hydrogen-occupied oxygen vacancy (one H) in amorphous SnO2, site average by HSE06 (relaxed in HSE06) + transition-state theory with r2SCAN prefactors (remark: a learned potential made the glass; not checked against measurements; in r2SCAN it would probably ionise first at some sites; leaves out hops that are too fast for the theory, which lowers the mean) → log10 k_hop(100 °C) in s⁻¹, minimum-Ea transfer of H from a metal cation to a lattice oxygen giving OH, charge state +1 1.8, log10 k_hop(250 °C) in s⁻¹, minimum-Ea transfer of H from a metal cation to a lattice oxygen giving OH, charge state +1 5.1, log10 k_hop(400 °C) in s⁻¹, minimum-Ea transfer of H from a metal cation to a lattice oxygen giving OH, charge state +1 7.0
pair of H atoms in an O vacancy of amorphous InGaZnO4 (cooling rate 270 K/ps), site average by HSE06 + transition-state theory with r2SCAN prefactors (remark: a learned potential made the glass; not checked against measurements; in r2SCAN it would probably ionise first at some sites) → log10 of the lowest-barrier hop rate per second, two H on metals → one H on metal + hydroxyl, charge 0, 100 °C -2.4, log10 of the lowest-barrier hop rate per second, two H on metals → one H on metal + hydroxyl, charge 0, 250 °C 2.1, log10 of the lowest-barrier hop rate per second, two H on metals → one H on metal + hydroxyl, charge 0, 400 °C 4.7
F_O defect in a-In-Ga-Zn-O with a cation ratio of In:Ga:Zn = 2:2:1, site average by HISS + transition-state theory with r2SCAN prefactors (remark: a learned potential made the glass; not checked against measurements; a lower hop is often missed; one hop doesn't show how mobile it is) → log10 ν for the lowest-barrier F move to another site, ν in s⁻¹, q = +1, at 100 °C -11.0, log10 ν for the lowest-barrier F move to another site, ν in s⁻¹, q = +1, at 250 °C -4.1, log10 ν for the lowest-barrier F move to another site, ν in s⁻¹, q = +1, at 400 °C -0.2
an O vacancy holding one H in amorphous In-Ga-Sn oxide (In:Ga:Sn = 4:1:1), mean over sites by DD-PBE0 + transition-state theory with r2SCAN prefactors (remark: a learned potential made the glass; not checked against measurements; in r2SCAN it would probably ionise first at some sites) → order of magnitude (log10) of the per-second rate of the lowest-barrier H hop among the metals at 100 °C, charge state +1 -11.6, order of magnitude (log10) of the per-second rate of the lowest-barrier H hop among the metals at 250 °C, charge state +1 -4.5, order of magnitude (log10) of the per-second rate of the lowest-barrier H hop among the metals at 400 °C, charge state +1 -0.6
amorphous indium zinc oxide (In:Zn = 5:1 in atomic ratio) with interstitial fluorine, site average by HSE06 + transition-state theory with r2SCAN prefactors (remark: a learned potential made the glass; not checked against measurements; a lower hop is often missed; one hop doesn't show how mobile it is) → log10 ν for the lowest-barrier F move to another site, ν in s⁻¹, q = -1, at 100 °C -0.5, log10 ν for the lowest-barrier F move to another site, ν in s⁻¹, q = -1, at 250 °C 3.3, log10 ν for the lowest-barrier F move to another site, ν in s⁻¹, q = -1, at 400 °C 5.5
interstitial H in amorphous In2O3 (in cells of 150 atoms), site average by DD-PBE0 + transition-state theory with r2SCAN prefactors (remark: a learned potential made the glass; not checked against measurements; in r2SCAN it would probably ionise first at most sites; a larger cell would probably lower r2SCAN's barrier at most sites) → order of magnitude (log10) of the per-second rate of the lowest-barrier H hop among the metals at 100 °C, charge state -1 2.3, order of magnitude (log10) of the per-second rate of the lowest-barrier H hop among the metals at 250 °C, charge state -1 5.4, order of magnitude (log10) of the per-second rate of the lowest-barrier H hop among the metals at 400 °C, charge state -1 7.2
interstitial H in amorphous In-Al-Zn-O with an In:Al:Zn atomic ratio of 3:1:2, site average by DD-PBE0 + transition-state theory with r2SCAN prefactors (remark: a learned potential made the glass; not checked against measurements; in r2SCAN it would probably ionise first at some sites) → order of magnitude (log10) of the per-second rate of the lowest-barrier H hop among the metals at 100 °C, charge state -1 2.9, order of magnitude (log10) of the per-second rate of the lowest-barrier H hop among the metals at 250 °C, charge state -1 5.7, order of magnitude (log10) of the per-second rate of the lowest-barrier H hop among the metals at 400 °C, charge state -1 7.3
H_O in a-InZnO (In:Zn = 1:5), site average by HSE06 + transition-state theory with r2SCAN prefactors (remark: a learned potential made the glass; not checked against measurements; in r2SCAN it would probably ionise first at some sites) → log10 k_hop(100 °C) in s⁻¹, minimum-Ea transfer of H from a metal cation to a lattice oxygen giving OH, charge state +1 -2.9, log10 k_hop(250 °C) in s⁻¹, minimum-Ea transfer of H from a metal cation to a lattice oxygen giving OH, charge state +1 1.7
fluorine incorporated in place of oxygen in the amorphous Ga2O3 network, site average by HSE06 (relaxed in HSE06) + transition-state theory with r2SCAN prefactors (remark: a learned potential made the glass; not checked against measurements; a lower hop is often missed; one hop doesn't show how mobile it is) → log10 ν for the lowest-barrier F move to another site, ν in s⁻¹, q = +1, at 100 °C -6.1, log10 ν for the lowest-barrier F move to another site, ν in s⁻¹, q = +1, at 250 °C -0.8, log10 ν for the lowest-barrier F move to another site, ν in s⁻¹, q = +1, at 400 °C 2.2
F on O's site in amorphous Ga-Zn oxide (Ga:Zn = 1:5), mean over sites by DD-PBE0 + transition-state theory with r2SCAN prefactors (remark: a learned potential made the glass; not checked against measurements; a lower hop is often missed; one hop doesn't show how mobile it is) → log10 ν for the lowest-barrier F move to another site, ν in s⁻¹, q = +1, at 100 °C -5.6, log10 ν for the lowest-barrier F move to another site, ν in s⁻¹, q = +1, at 250 °C -0.2, log10 ν for the lowest-barrier F move to another site, ν in s⁻¹, q = +1, at 400 °C 2.8